Within r2SCAN+D3(BJ)-ATM, trigonal MoS3SeW in P3m1 (+2% equibiaxial strain in (0001)) is found to have a direction-averaged hole mass mh (harmonic mean) of 0.682 m_0, an E_strain of 12.65 meV/atom and an avg. in-plane stress (+ = tension) of 5.231 GPa. Within WC, rhombohedral InO3Sc in R3c (P = 20 GPa) is found to have a calculated lowest direct band-gap energy E_dir of 3.319 eV. Na2Te3 in Cmce was studied in r2SCAN meta-GGA, where its calculated lowest direct band-gap energy E_dir equals 0.858 eV. orthorhombic BiInMn3Ti3 in Amm2 was studied in PET-OMat-S (machine-learned potential), where its formation energy equals 0.1 eV per atom. Within PBE+U, LiFeOF2 in C2/c is found to have a largest atomic spin magnetic moment of 4.360 μB. In2Al5As5Sb2 in R3m (-1% biaxial strain in the (0001) plane) was studied in DFT (PBE), where its a equals 4.204 angstrom, its unit-cell parameter c equals 73.10 angstrom, its crystallographic density Dx equals 4.375 g/cm³, its mean distance to the closest neighbouring atom equals 2.521 angstrom, its distance from antimony to the closest atom in its first coordination shell equals 2.626 angstrom and its longest Sb bond length in the first coordination shell equals 2.842 angstrom. LiBiSe2 in R-3m was studied in DFT (PBEsol), where its calculated lowest direct band-gap energy E_dir equals 0.900 eV. Within r2SCAN meta-GGA, RbAgO in I4/mmm (-1.5% biaxial strain in the (100) plane, other dimensions held) is found to have a me* of 0.55 m_0. Within PBE+D3(BJ), As2Sb2SeTe5 in Cm is found to have a crystallographic density Dx of 6.541 g/cm³, a mean distance to the closest neighbouring atom of 2.754 angstrom, an a of 14.70 angstrom, a cell parameter along the b axis of 4.093 angstrom, a unit-cell parameter c of 9.408 angstrom and a conventional unit-cell parameter β of 95.07 deg. Within WC, tetragonal FeMnNi6 in P4/mmm is found to have a density of states within about 0.2 eV of the Fermi energy of 0.724 states/eV per atom, a near-EF spin polarization of -39.72 % and a largest atomic spin magnetic moment of 3.274 μB. Fe6Co5Ni in Pmmm was studied in DFT (PBEsol), where its longest Co bond length in the first coordination shell equals 2.429 angstrom. IrPt7Si8 in Pm (-3% biaxial strain in the (100) plane) was studied in r2SCAN meta-GGA, where its a equals 5.732 angstrom, its cell parameter along the b axis equals 6.981 angstrom, its unit-cell parameter c equals 5.792 angstrom, its crystallographic density Dx equals 12.77 g/cm³, its mean distance to the closest neighbouring atom equals 2.396 angstrom and its distance from platinum to the closest atom in its first coordination shell equals 2.397 angstrom. Within rev-vdW-DF2, trigonal C3GeSn4 in P3m1 (+1.5% [0001] uniaxial strain, lateral dimensions fixed) is found to have a mean distance to the closest neighbouring atom of 2.271 angstrom, a distance from germanium to the closest atom in its first coordination shell of 2.574 angstrom and a longest Ge bond length in the first coordination shell of 2.722 angstrom. hexagonal AsN4Sc2Ta in P-6m2 (constrained to the Sc2TaSbN4 lattice) was studied in DFT (PBE), where its mean distance to the closest neighbouring atom equals 2.269 angstrom and its mean distance d_avg of the 6 nearest atoms from the As site equals 2.378 angstrom. trigonal CMoPbSn in P3m1 was studied in PET-OMat-S (machine-learned potential), where its mean atomic volume equals 22 Å³ per atom. hexagonal Ag4Ge2Zr3 in P-62m was studied in DFT-LDA, where its lowest Γ-point phonon frequency excluding acoustic modes (imaginary reported as negative) equals 82.62 cm-1.